{"formula": "bare Cu(111)", "case": "ordered monolayer of the sulfonic acid C4H10O3S (R-SO3H → RSO3* + ½ H2, R = butyl), 4.55 molecules per nm², 1 per cell", "xc": "rev-vdW-DF2", "number of gauche bonds in the tails [per cell]": 0, "mean number of bonds to the surface [per molecule]": 2, "mean bond length from the molecule's O to the surface's Cu [Å]": 2.00}